crystal & symmetry & functional & result \\
\hline
Sr2InGe & Amm2 & r2SCAN & interband ε$_2$ at 0.5 eV 1.4; interband ε$_2$ at 0.75 eV 6.2; interband ε$_2$ at 1 eV 7.8; interband ε$_2$ at 1.25 eV 12; interband ε$_2$ at 1.5 eV 14; interband ε$_2$ at 2 eV 18 \\
Y$_3$PtAu$_2$In$_3$ & P$\bar{6}$2m, #189 & r2SCAN & interband ε$_2$ at 3 eV 14; interband ε$_2$ at 5 eV 7.2 \\
Ti$_4$CoRh & P4/mmm, #123 & r2SCAN & interband ε$_2$ at 3 eV 16; interband ε$_2$ at 5 eV 11 \\
Zr$_3$ZnAl & Cmcm, #63 & r2SCAN & interband ε$_2$ at 3 eV 15; interband ε$_2$ at 5 eV 8.0 \\
LaRuB$_4$ & Pbam, #55 & r2SCAN & interband ε$_2$ at 0.5 eV 20; interband ε$_2$ at 0.75 eV 16; interband ε$_2$ at 1 eV 15; interband ε$_2$ at 1.25 eV 15; interband ε$_2$ at 1.5 eV 13; interband ε$_2$ at 2 eV 15 \\
TiMnRh$_2$ & Fm$\bar{3}$m, #225 & r2SCAN & interband ε$_2$ at 3 eV 22; interband ε$_2$ at 5 eV 11 \\
ScNi$_2$Zn$_3$ & P6/mmm, #191 & r2SCAN & interband ε$_2$ at 3 eV 17; interband ε$_2$ at 5 eV 4.5 \\
La2Ni2Rh & Immm & r2SCAN & interband ε$_2$ at 0.5 eV 51; interband ε$_2$ at 0.75 eV 33; interband ε$_2$ at 1 eV 34; interband ε$_2$ at 1.25 eV 27; interband ε$_2$ at 1.5 eV 24; interband ε$_2$ at 2 eV 25 \\
CuMo$_6$Se$_6$ & C2/m, #12 & r2SCAN+rVV10 & interband ε$_2$ at 0.5 eV 7.2; interband ε$_2$ at 0.75 eV 4.4; interband ε$_2$ at 1 eV 2.7; interband ε$_2$ at 1.25 eV 4.0; interband ε$_2$ at 1.5 eV 5.9; interband ε$_2$ at 2 eV 9.0 \\
ScNiC & P4$_2$/mmc, #131 & r2SCAN & interband ε$_2$ at 3 eV 10; interband ε$_2$ at 5 eV 6.2 \\
La$_3$Zn$_2$Ge$_4$ & C2/m, #12 & r2SCAN & interband ε$_2$ at 3 eV 14; interband ε$_2$ at 5 eV 8.0 \\
Mg$_2$Au$_4$GaSn & R$\bar{3}$m, #166 & r2SCAN & interband ε$_2$ at 0.5 eV 76; interband ε$_2$ at 0.75 eV 73; interband ε$_2$ at 1 eV 68; interband ε$_2$ at 1.25 eV 65; interband ε$_2$ at 1.5 eV 47; interband ε$_2$ at 2 eV 26 \\
CeAu2In & Fm-3m & r2SCAN & interband ε$_2$ at 0.5 eV 103; interband ε$_2$ at 0.75 eV 63; interband ε$_2$ at 1 eV 36; interband ε$_2$ at 1.25 eV 34; interband ε$_2$ at 1.5 eV 21; interband ε$_2$ at 2 eV 9.7 \\
YNbAl4 & F-43m & r2SCAN & interband ε$_2$ at 0.5 eV 37; interband ε$_2$ at 0.75 eV 32; interband ε$_2$ at 1 eV 30; interband ε$_2$ at 1.25 eV 30; interband ε$_2$ at 1.5 eV 29; interband ε$_2$ at 2 eV 29 \\
LuCoGe$_2$ & Cmcm, #63 & r2SCAN & interband ε$_2$ at 3 eV 13; interband ε$_2$ at 5 eV 11 \\
Y$_5$Rh$_2$Ge & I4/mcm, #140 & r2SCAN & interband ε$_2$ at 3 eV 13; interband ε$_2$ at 5 eV 7.0 \\